DFT results

| Crystal | Symmetry | Case | Theory | Result |
|---|---|---|---|---|
| HfMnZn2 | P21/m | compare: mixture | RPBE against the same mixture relaxed again | E_RPBE(compound) − E_RPBE(competing-phase mixture) -18 meV per atom |
| Sc4As3 (110) surface | I4/mmm | - | r²SCAN+rVV10 | surface energy σ 1.06 J/m2 |